First-principles data

## Mo2C (space group Pbcn), Sb migration by the vacancy mechanism, on Mo's site, paired with a vacancy of Mo, axes a < c < b
DFT (r2SCAN) results
remark: not checked against measurements; activation energies built on it missed their lab check
migration barrier (along [100]): 4.19 eV
upper bound on the migration barrier (within the (010) plane): 4.25 eV
upper bound on the migration barrier (in all three dimensions): 4.30 eV
top of the highest hop in which the guest moves (above the lowest guest-vacancy pair): 3.93 eV